Computed values

| Formula | Space group | Functional | Remark | Result |
|---|---|---|---|---|
| L21 MnPd$_2$Sb | - | SevenNet-l3i5 (machine-learned potential) | - | single-crystal elastic constant C11 104.0 GPa; single-crystal elastic constant C12 121.1 GPa; single-crystal elastic constant C44 19.96 GPa |
| Cd$_2$AsCl | R3m, rhombohedral | WC | doubtful | single-crystal elastic constant C11 55.22 GPa; single-crystal elastic constant C12 66.98 GPa; single-crystal elastic constant C13 21.31 GPa; single-crystal elastic constant C33 30.85 GPa; single-crystal elastic constant C44 4.72 GPa |
| Li$_4$Pt$_2$AgAl intermetallic | R$\bar{3}$m, rhombohedral | MACE-MPA-0 (machine-learned potential) | - | single-crystal elastic constant C11 124.4 GPa; single-crystal elastic constant C12 64.07 GPa; single-crystal elastic constant C13 32.04 GPa; single-crystal elastic constant C33 130.1 GPa; single-crystal elastic constant C44 14.62 GPa |
| Sc2BN3 | P-3m1 | PBE | doubtful: the cell is unstable against strain in DFT | single-crystal elastic constant C11 129.7 GPa; single-crystal elastic constant C12 417.9 GPa; single-crystal elastic constant C13 110.3 GPa; single-crystal elastic constant C33 459.9 GPa; single-crystal elastic constant C44 -39.17 GPa |